DFT results

Ge7S2Se2Te3 (space group Cm), neutral Ge_{Te} (site 2 of 3), 56-atom cell, μi = μi(pure element); PET-MAD-S 1.6 (machine-learned potential); defect formation enthalpy ΔHf: 1.28 eV
Nb2Sn3Pb (space group Fdd2); HSE06; formation energy from the elements: -0.11 eV per atom
Fe3CoPt4 (space group P4/mmm), (110) surface, 3.8 Å film; PBEsol; work function Φ: 5.16 eV
MgSn2 (001) (space group C2/m), thickness t = 8.6 Å; r2SCAN; surface energy: 0.30 J/m2